Crystal	Space group	System	Functional	Remark	Mean carrier speed at the Fermi energy [10⁵ m/s]
Al2Pb	Fm-3m	-	r2SCAN+D3(BJ)	-	9.269
TiCoCuAg	P4mm	-	LDA	doubtful	2.349
CuZr	Cmcm	-	AM05	doubtful	2.466
TlInNP	No. 160	external pressure of 1.5 GPa	r2SCAN+SOC	doubtful	3.394